1. Ti4Mo3Al9 in P4/mmm, V substituting for Ti (site 2 of 3), 1 in 8: r²SCAN lattice constant a 5.487 Å, lattice constant c 8.179 Å, mean distance from the doped site to its 12 nearest neighbours 2.752 Å, change in volume per atom -0.628 %
2. Nb3Al4C6 in R-3m, No. 166, Al_Nb (q = 0) defect (site 1 of 2), 52-atom cell, from the pure elements: r²SCAN formation energy 2.22 eV
3. Sc3As2 in Pnma, (010) surface, 7.7 Å film: PBEsol surface energy 1.57 J/m²
4. lutetium niobate(110) surface in C2/m, No. 12, 11.3 Å film: N12 (remark: doubtful: it includes the strain energy of another functional's geometry) surface energy 0.56 J/m²
5. SnSTe in C2, neutral S vacancy (site 2 of 2), 24-atom cell: HSE06 density of states within about 0.4 eV of the Fermi level 0.176 states/eV per atom
6. AuCu3Zn4 in P4/mmm: HISS density of states within about 0.4 eV of the Fermi level 0.193 states/eV per atom
7. MoNi7 in Fm-3m, neutral Mo-on-Ni antisite (next to 12 Ni), 32-atom cell: HSE06 density of states within about 0.4 eV of the Fermi level 0.529 states/eV per atom, spin polarisation near the Fermi level 32.36 %, largest spin moment on one atom 1.323 μB
8. CdBa2Te3 in Pnma, No. 62, V_Cd (q = 0) defect, 48-atom cell: DSH calculated widest gap near the Fermi level 1.281 eV, net spin moment of the cell 2 μB, largest spin moment on one atom 0.521 μB
9. CaMg8Rh4 in C2/m: r²SCAN density of states within about 0.4 eV of the Fermi level 0.489 states/eV per atom
10. HfAg3NaS4 in P-43m, No. 215, Hg_Na defect, 1 in 4: PBEsol substitution energy 3.05 eV
11. Sn2Ru2Mg in P4/mbm, No. 127: MACE-MPA-0 (machine-learned potential) elastic constant C11 133.9 GPa, elastic constant C12 159.8 GPa, elastic constant C13 105.3 GPa, elastic constant C33 197.1 GPa, elastic constant C44 53.25 GPa
12. V3Te in Pm-3n: WC volume 14.6 Å³ per atom
13. MoTiW2Si4 in Pmm2, No. 25: HSEsol density of states within about 0.4 eV of the Fermi level 0.340 states/eV per atom
14. damiaoite (In2Pt), Fe_In defect, 1 in 16: PBEsol density of states within about 0.4 eV of the Fermi level 0.481 states/eV per atom, spin polarisation near the Fermi level -19.98 %, largest spin moment on one atom 3.121 μB
15. CrFeCo2 in P4/mmm, neutral Co-on-Cr antisite, 32-atom cell: r²SCAN+rVV10 (remark: doubtful: the run may have ended in a false, metastable or unconverged electronic or spin state) density of states within about 0.4 eV of the Fermi level 1.076 states/eV per atom, spin polarisation near the Fermi level -19.67 %, net spin moment of the cell 44.74 μB, largest spin moment on one atom 3.102 μB
16. NbSe2ICl in P-1, No. 2, S_Cl defect, 1 in 6: DD-r²SCANH calculated widest gap near the Fermi level 1.515 eV, calculated gap between filled and empty levels 1.515 eV, net spin moment of the cell 1 μB, largest spin moment on one atom 0.613 μB
17. ZnAgYLa in F-43m, No. 216, Li_Ag defect, 1 in 8: PET-OMat-S (machine-learned potential) substitution energy 0.68 eV
18. NbMoN2 in Pmma, neutral Nb vacancy, 32-atom cell, from the pure elements: PET-OMAD-S (machine-learned potential) formation energy 2.74 eV
19. niobium subcarbide, (010) thin film, about 8 Å thick, with Ti for the outermost Nb: rev-vdW-DF2 work function 3.48 eV
20. Zn8IrMg3 in Cm, No. 8, V_Zn (q = 0) defect (site 3 of 4), 36-atom cell: HSE06 (remark: doubtful: a label or description may not fit the structure that was computed) density of states within about 0.4 eV of the Fermi level 0.195 states/eV per atom
21. InRbCsBr5 in Pmmm, No. 47: vdW-DF3-opt2 calculated band gap 1.43 eV
22. NiAuSb(110) surface in F-43m, No. 216, 4.2 Å film: MS-B86bl calculated band gap 0.00 eV
23. Pt2Cu in I41/amd: HSE06 calculated band gap 0.00 eV
24. Cu3Au2Pd3 in Pmmm, No. 47, Pt_Pd defect (site 2 of 3), 1 in 12: r²SCAN+rVV10 substitution energy 0.08 eV